We ran PBEsol ΔSCF on r2SCAN+rVV10 geometries on a surface Ru atom (bonded to O and 9 Ru, and to B of the adsorbate; 1.2 Å below the adsorbate-free surface's top heavy atom) beside reacted BH3 (split into BH2 (on O and Ru) and H (on Ru)) on Ru(0001), with a quarter layer of O in hcp hollows (2×2) (coverage 0.99 per nm²) (remark: its lab check passed, but had no case like this; other products may be lower) and found that its Ru 3d5/2 BE (vs. EF, one-point calibration to experiment) is 280.06 eV and its Ru 3d5/2 binding energy shift relative to the substrate peak is 0.07 eV. We ran r2SCAN ΔSCF on r2SCAN+rVV10 geometries on a surface Ru atom (bonded to H, 6 Al and 4 Ru, and to C of the adsorbate; 0.2 Å above the adsorbate-free surface's top heavy atom; one of 2 alike) beside reacted CoCp2 (split into C10H8Co (on Ru) and 2 × H (on Ru)) on bare (110) face of RuAl (coverage 1.00 × 10¹⁴ cm⁻²) (remark: its lab check passed, but had no case like this; its calibration, in a metal, may not carry over; other products may be lower) and found that its Ru 3d5/2 BE (vs. EF, one-point calibration to experiment) is 279.12 eV.